DFT results

According to r²SCAN+rVV10, (Er + Ta)-doped rutile TiO<sub>2</sub> (16-f.u. cell, Ti sites substituted with 1 Er and 1 Ta) (lowest arrangement found, stress-free, space group Cm) (remark: not checked against measurements; the rutile cell can't hold a distortion that may lower it) has an effective coordination number (ECN) of erbium of 6, a maximum displacement of erbium atoms from their ideal sites of 0.11 Å, an average length of the bonds to tantalum of 1.979 Å, a min. Ta bond length of 1.944 Å, an effective coordination number (ECN) of tantalum of 6 and a maximum displacement of tantalum atoms from their ideal sites of 0.02 Å.